Crystal  Space group  Theory  E_f [eV/atom]
Ba1 Bi1 Pt1  P-6m2, hexagonal  r2SCAN+rVV10  -0.86
Bi1 H1 Hf1  P-6m2, hexagonal  optB86b-vdW  -0.31
ordered In0.5Al0.5O  R-3m, rhombohedral  DFT-r2SCAN  -2.39
CoIn  P6/mmm  revTPSS  0.07